Computed values

| Compound | Space group | System | Functional | Remark | Result |
|---|---|---|---|---|---|
| gas-phase dissociative electron attachment e⁻ + Mo(PhEt)(CO)3 → Mo(PhEt)(CO)2⁻ + CO | - | PhEt: ethylbenzene | B2GP-PLYP-D3(BJ)//ωB97X-D3(BJ) | not checked against measurements | thermochemical reaction threshold ΔE(0 K) 1.06 eV |
| gas-phase ligand-exchange reaction AlH(CH3)2 + SiH2I2 → AlH(CH3)I + SiH2ICH3 | - | - | PW6B95-D3(BJ)//ωB97X-D3(BJ) | not checked against measurements | Δ_rH(298 K) -83.7 kJ/mol |
| the reaction WCl6(g) → W(s) + 3 Cl2(g) | - | - | RPBE//rev-vdW-DF2 | this method missed its lab check, putting depositions too far uphill | ZPE-uncorrected reaction energy (electronic energies only) 6.18 eV; reaction free energy at 200 °C with each gas at 1 bar 4.75 eV; reaction free energy at 300 °C with each gas at 1 bar 4.47 eV; reaction free energy at 400 °C with each gas at 1 bar 4.19 eV |
| La4C2Br5 | Immm | r2SCAN-optimized geometry with lattice parameters a < b < c | DFT-r2SCAN | without dispersion, so weakly bound layers or chains may lie too far apart | average Fermi velocity 4.33 ×10⁵ m/s |
| amorphous In-Ga-Zn oxide (In:Ga:Zn = 1:4:1) | - | Ga atom (bonded to 4 O; 3.53 Å from the defect) at an O vacancy holding one H (charge -1; as H on metal; the missing O was bonded to 3 Ga; nearest metals Ga at 1.8 Å, Ga at 2.2 Å, Ga at 2.4 Å, Ga at 2.8 Å and Zn at 3.2 Å) | LAK on r²SCAN geometries | such values missed their lab check; a learned potential made the glass; it may ionize in a larger cell; metals trap two of the electrons, and in HSE06 such forms are almost never as stable as charge +1 | nuclear quadrupole coupling constant C_Q of ⁷¹Ga 20.5 MHz |
| indium gallium oxide (amorphous, 3 In per 1 Ga) | - | O atom (bonded to 4 In; 3.45 Å from the defect) at an O vacancy (charge 0; the missing O was bonded to 2 In and 2 Ga; nearest metals Ga at 1.8 Å, In at 1.9 Å, Ga at 2.2 Å, In at 2.7 Å and Ga at 3.3 Å) | DFT-r2SCAN | such values missed their lab check; a learned potential made the glass; it may ionize in a larger cell | NQCC C_Q for ¹⁷O -1.96 MHz; asymmetry parameter η of the electric field gradient tensor 0.56 |
| gaseous 1,3,5-C6H3F3 | - | name: 1,3,5-trifluorobenzene | binary-encounter-Bethe (BEB) theory on Hartree-Fock orbitals with an ωB97M-V threshold | not checked against measurements | electron collisional ionisation rate coefficient in a Maxwellian plasma with kT_e = 2 eV 2.6e-16 m³/s; electron collisional ionisation rate coefficient in a Maxwellian plasma with kT_e = 3 eV 2e-15 m³/s; electron collisional ionisation rate coefficient in a Maxwellian plasma with kT_e = 5 eV 1.3e-14 m³/s; electron collisional ionisation rate coefficient in a Maxwellian plasma with kT_e = 10 eV 7e-14 m³/s |
| gaseous SiF2BrI⁺ | - | doublet, cation of: bromodifluoroiodosilane | ωB97X-D3(BJ) | - | Hirshfeld N_α − N_β for the Br atom 0.23; Hirshfeld N_α − N_β for the I atom 0.76 |
| amorphous SiOCN containing 11 atomic percent hydrogen (modeled as Si40O40N18C10H14) | - | reaction Si-N + H2O → Si-OH + H-N of one molecule with one Si-N bond, attack on Si bonded to 3 O and 1 N, at one 1.68 Å bond chosen for a low-energy TS, the leaving N linked to 1 H and 2 Si with angles of 118° and 125° to that bond | rev-vdW-DF2 on r²SCAN+rVV10 geometries | the same calculation in r2SCAN+rVV10 missed its lab check on reaction energies; the glass is a bond-switching model; the attacked bond doesn't fully break | energy of the product minus that of the free molecule plus the empty glass -0.92 eV |
| bimolecular gas-phase abstraction step SiCl3 + NbF5 → SiCl3F + NbF4 | - | - | r²SCAN-D4//ωB97X-D3(BJ) | the same calculation in ωB97M-V missed its lab check on transition metals' reaction enthalpies | Δ_rH(298 K) -88.1 kJ/mol |
| Ca2N | R-3m | - | RPBE + Boltzmann transport with electron-phonon scattering | the same calculation in r2SCAN missed its lab check on Hall coefficients for a constant mean free path; without dispersion, so weakly bound layers or chains may lie too far apart; so anisotropic that a polycrystal's value can lie far from the mean | ordinary low-field Hall coefficient R_H for B ∥ a at 295 K (negative for electrons) -12.0 ×10⁻¹⁰ m³/C; low-field ordinary Hall coefficient R_H at 295 K for B ∥ c -4.93 ×10⁻¹⁰ m³/C; ordinary Hall effect (OHE) coefficient averaged over orientations at 295 K (weak field, negative for electrons) -9.65 ×10⁻¹⁰ m³/C; Hall mobility μ_H limited by electron-phonon scattering (T = 295 K, from orientationally averaged quantities) 72 cm²/Vs |
| amorphous mixed oxide of indium, gallium and zinc in the atomic proportions 10:1:1 | - | In atom (with a share of the trapped electrons; neighbours O at 2.16, 2.24, 2.26 and 2.28 Å; nearest metal In at 2.76 Å; 5.26 Å from the defect) at interstitial H (charge -1; as a hydroxyl; nearest metals Zn at 2.5 Å, In at 2.6 Å, In at 2.6 Å, In at 3.0 Å and In at 3.3 Å) | DFT-r2SCAN | not checked against measurements; a learned potential made the glass; it may ionize in a larger cell; metals trap two of the electrons, and in HSE06 such forms are almost never as stable as charge +1; without the cell's charged background, about 0.2 eV higher per unit of positive charge; with the core hole its sign may differ | initial-state contribution to the In 1s binding energy shift from the average over In atoms in the defect-free film 0.38 eV; In 1s binding energy shift without final-state effects, relative to the same atom in the absence of the defect 0.00 eV |
| Sr-Zr co-doped wurtzite AlN with 12.5% Sr and 12.5% Zr on the cation sites | - | fully relaxed Al36Sr6Zr6N48 supercell, one special quasi-random structure | DFT-PBEsol | the same calculation in r2SCAN+rVV10 missed its lab check | k_t² 7.5 % |
| amorphous In-Ga-Zn oxide (In:Ga:Zn = 1:2:1) | - | In atom (bonded to 6 O; 3.75 Å from the defect) at interstitial H (charge -1; as a hydroxyl; nearest metals Zn at 2.3 Å, Zn at 2.4 Å, Ga at 2.5 Å, In at 2.7 Å and In at 3.0 Å) | HSE06 on r²SCAN geometries | such values missed their lab check, which had only other elements; a learned potential made the glass; metals trap two of the electrons, and in HSE06 such forms are almost never as stable as charge +1; the sign means little, as η is near 1 | ¹¹⁵In C_Q 262 MHz |
| H2O + Ge(OH)3(OGeF(OH)2) → GeF(OH)3 + Ge(OH)4 (in water) | - | undissociated solutes at 1 mol L⁻¹ in pure water, no explicit solvent molecules | PBE0-D3(BJ)/SMD//B3LYP-D4 | checked against only a few measurements | Gibbs free energy of reaction at 25 °C -8.0 kJ/mol |
| the gas-phase dissociation CF3C≡CF⁻ → C3F3⁻ + F | - | parent molecule: tetrafluoropropyne | ωB97M-V//ωB97X-D3(BJ) | not checked against measurements | dissociation energy at 0 K 3.62 eV |